Computed values

We ran r²SCAN+rVV10 on a surface Al atom (bonded to 3 F, and to Cl of the adsorbate; 0.4 Å above the adsorbate-free surface's top heavy atom) beside reacted HfCl4 (split into Cl3Hf (on F) and Cl (on Al)) on fluorinated α-Al<sub>2</sub>O<sub>3</sub>(1-102) surface with terminal and bridging F densities of 8.2 and 8.2 per nm² (surface concentration Γ = 0.82 nm⁻²) (remark: the surface is metastable, as it has a lower form; other products may be lower) and found that its distance from Al to its nearest bonded F neighbour is 1.63 angstrom, its maximum Al–F bond length is 1.90 angstrom and its Al–Cl(ads) bond length is 2.04 angstrom.